Computed values

Hf2N2O (I4/mmm), P substituting for O, 1 in 5
functional: r²SCAN
total spin magnetic moment of the cell: 0.999 Bohr magnetons
largest atomic spin magnetic moment: 0.348 Bohr magnetons

CrBiF₆ (R3̄, #148), neutral Li at an interstitial site, 32-atom cell
functional: GGA-PBEsol
total spin magnetic moment of the cell: 13 Bohr magnetons
largest atomic spin magnetic moment: 2.679 Bohr magnetons

2H-tin(IV) sulfide, Mn-on-Sn substitution, 1 in 9
functional: PBEsol+SOC
total spin magnetic moment of the cell: 2.999 Bohr magnetons
largest atomic spin magnetic moment: 2.934 Bohr magnetons
maximum on-site orbital magnetic moment (absolute value): 0.002 Bohr magnetons

double perovskite strontium aluminum niobate, Pd-on-Nb substitution, 1 in 4
functional: DFT-LDA
remark: doubtful
total spin magnetic moment of the cell: 0.406 Bohr magnetons
largest atomic spin magnetic moment: 0.076 Bohr magnetons

Y₃SbO₇ (Cmcm, #63), Si-on-Sb substitution, 1 in 4
functional: GGA-PBEsol
total spin magnetic moment of the cell: 1 Bohr magnetons
largest atomic spin magnetic moment: 0.275 Bohr magnetons

TiSi₂C₃ (Cm, #8), Bi-on-Si substitution (site 1 of 4), 1 in 16
functional: LMBJ
total spin magnetic moment of the cell: 1 Bohr magnetons
largest atomic spin magnetic moment: 0.146 Bohr magnetons

KH2PO4 (Fdd2), Ge substituting for P, 1 in 4
functional: TASK
total spin magnetic moment of the cell: 1 Bohr magnetons
largest atomic spin magnetic moment: 0.424 Bohr magnetons

M-yttrium tantalate, Mo-on-Ta substitution, 25% Mo
functional: r2SCAN+D3(BJ)-ATM
total spin magnetic moment of the cell: 1 Bohr magnetons
largest atomic spin magnetic moment: 0.546 Bohr magnetons

Mg₃V₂O₈ (magnesium orthovanadate) (Cmce, #64), Sn-on-vanadium substitution, 1 in 4
functional: BEEF-vdW
total spin magnetic moment of the cell: 1 Bohr magnetons
largest atomic spin magnetic moment: 0.297 Bohr magnetons

Cu2NiSnO4 (P2/m), Zn substituting for Cu (site 1 of 2), 1 in 8
functional: GGA-PBEsol
remark: doubtful: the moment doesn't fit the electron count, so bands are partly filled on this k-mesh
total spin magnetic moment of the cell: 7.722 Bohr magnetons
largest atomic spin magnetic moment: 1.500 Bohr magnetons

Fe₂LaKO₆ (P4/mmm, #123), neutral K vacancy defect, 40-atom cell
functional: HISS
total spin magnetic moment of the cell: 31 Bohr magnetons
largest atomic spin magnetic moment: 3.684 Bohr magnetons

roquesite (copper indium sulfide), Se-on-In substitution, 1 in 8
functional: r²SCAN
total spin magnetic moment of the cell: 0.997 Bohr magnetons
largest atomic spin magnetic moment: 0.173 Bohr magnetons

ordered Mg₀.₂Zn₀.₈Sc (P4/mmm, #123), Ti-on-Sc substitution (site 3 of 3), 1 in 20
functional: r²SCAN
remark: doubtful
total spin magnetic moment of the cell: 2.032 Bohr magnetons

CaCs₂H₄ (I4/mmm, #139), neutral native Ca interstitial, 35-atom cell
functional: WC
total spin magnetic moment of the cell: 0.000 Bohr magnetons
largest atomic spin magnetic moment: 0.000 Bohr magnetons

Zn₂AgZr₃ (P4/mmm, #123), vanadium-on-Zr substitution (13-fold site), 1 in 12
functional: WC
remark: doubtful
total spin magnetic moment of the cell: 1.623 Bohr magnetons

VKS₂O₈ (R3̄, #148), neutral native vanadium interstitial, 36-atom cell
functional: GGA-PBEsol
total spin magnetic moment of the cell: 11 Bohr magnetons
largest atomic spin magnetic moment: 2.235 Bohr magnetons